Calculated properties

When SnCSi (Imm2, no. 44) (+2.4% biaxial strain parallel to (001)) is calculated with HSE06, the theoretical band-gap energy is 0.00 eV.
When TiSnTaSe6 (P3m1, no. 156) is calculated with HSE06+D3(BJ), the theoretical band-gap energy is 0.00 eV.
We ran HSE06 on chalcopyrite CuInTe2 ([110]–[001] shear strain: +3.6%) and found that its theoretical band-gap energy is 0.95 eV. Experimentally, unstrained CuInTe2 (chalcopyrite, I-42d) has a band gap of 0.95 eV (298 K).
We ran rSCAN on AlGa3Se6 (P1) and found that its theoretical band-gap energy is 1.56 eV.